Tl₂ZrTa₂WO₁₁ (C2/c) by r2SCAN → volumetric mass density 9.30 g cm⁻³, cohesive energy per atom 6.47 eV atom⁻¹
Y₂Ti₃O₉ (P2₁2₁2₁) by r2SCAN → volumetric mass density 4.71 g cm⁻³, decomposition energy ΔE_d (compound minus competing phases) 47 meV/atom
anatase-type zirconium dioxide, (101) surface plane by r2SCAN → surface energy 0.97 J/m²; vs experimental value: ZrO2 (monoclinic, P21/c): mean surface energy = 1.9 J/m² (surface enthalpy, derived from experimental data)
rhombohedral barium cerate (R3̄c) by HSE06 → theoretical E_g^dir 4.13 eV; vs experimental value: BaCeO3 (Pnma): optical gap = 3.1 eV (powder, onset of absorption edge, air-annealed, optical transmission)
LiZn₂Ge (Fm3̄m) by G₀W₀@r2SCAN → G0W0 quasiparticle lifetime of electrons 2 eV above the Fermi level 10.2 fs, hot-electron inelastic mean free path at 2 eV calculated with G0W0 11.4 nm, hot-electron inelastic mean free path at 5 eV calculated with G0W0 3.2 nm, G0W0 hole lifetime at 2 eV 10.2 fs, inelastic mean free path (IMFP) of 2 eV holes from G₀W₀ 10.9 nm
Ca3MgS4 (P4/mmm) by r2SCANh → theoretical band-gap energy 3.42 eV
Y₄C₃ (I4̄3d) by r2SCAN → volume per atom 17.5 A^3/atom
SiOS (C2221) by HSE06 → HSE06 mean in-plane hole mass 2.14 m0
MnTe₂ (manganese ditelluride) (P3̄m1) by r2SCAN → site magnetic moment (max.) 3.69 μ_B, saturation magnetisation μ_0M_s 0.44 T, abs((N_↑ − N_↓)/(N_↑ + N_↓)) at E_F 69 %, ferromagnetic stabilization energy relative to the lowest competing magnetic order 56 meV per magnetic atom; vs experimental value: MnTe2 (pyrite, Pa-3): ordered moment = 5 μB (for Mn)
Cu(CO)(BF₄) (R3m) by r2SCAN+U+rVV10 → magnetic moment per atom 0.00 μB/atom
Mg₃GaAlTe₄ (I4̄m2) by HSE06 → theoretical E_g^dir 0.66 eV, theoretical electronic band gap E_g with SOC included 0.65 eV
ScTe₄ (P4/mcc) by derived from Eliashberg theory (on r2SCAN's linear response, with PBEsol's spin-orbit correction) → superconducting thermodynamic critical field B_c at T = 0 K 15 mT